* aqueous species Ni(C₃H₄N₂)₂(OH)(H₂O)₃⁺, octahedral, triplet, ligand bound by 2 ring N, protonated at ring N ×2; ligand, in any protonation state: imidazole: B3LYP-D4/C-PCM with no outer waters shortest bond length from Ni to the ligand's ring N 2.053 Å, longest bond length from Ni to the ligand's ring N 2.060 Å, r(Ni-OH) 2.029 angstrom, shortest nickel–water bond length 2.149 angstrom, longest Ni–O(H2O) bond 2.226 angstrom